InNbO$_{3}$, point defect V$_{In}^{0}$ in a sheet, periodic cell with 30 atoms / GGA-PBEsol / calculated widest band gap in the vicinity of the Fermi level: 1.600 eV / calculated energy gap between occupied and unoccupied states: 0.574 eV
Ti2Pd2Ag in P4/mbm / MACE-MPA-0 (machine-learned potential) / formation energy from the elements: -0.37 eV per atom
CdSnSeTe in #160, point defect V$_{Te}^{0}$, periodic cell with 28 atoms / r2SCAN+D3(BJ) / D(E) averaged from about 0.4 eV below to about 0.4 eV above E$_{F}$: 0.223 states/eV per atom
LaRuPdSi$_{2}$ in #119, point defect Y$_{La}$, 1 of 9 replaced / HSE / D(E) averaged from about 0.4 eV below to about 0.4 eV above E$_{F}$: 0.340 states/eV per atom
Ta$_{3}$WMo$_{2}$(100) surface in #65, thickness t = 11.5 Å / EAM (force field) / surface formation energy: 2.19 J/m^2
Fe$_{4}$Ge(110) surface in #87, thickness t = 4.4 Å / HSE12s / D(E) averaged from about 0.2 eV below to about 0.2 eV above E$_{F}$: 0.363 states/eV per atom / spin polarization near the Fermi level: -27.56 % / highest spin magnetic moment among all atomic sites: 3.370 μB
CaPb$_{2}$SnTe$_{2}$S$_{2}$ in #10 / HSE / mean atomic volume: 29.8 Å3/atom
NaLuO$_{2}$ in #166 / HSE / calculated energy gap: 5.49 eV